DFT (PBEsol) run on monoclinic Cu4Al2InGaO8 in C2/m, #12 finished: bulk modulus = 164 GPa
MACE-MPA-0 (machine-learned potential) run on tetragonal KAgF4 in I4/mcm, #140, neutral vacant potassium site, 24-atom cell, chemical potentials of the pure elements (remark: doubtful) finished: formation energy = 6.00 eV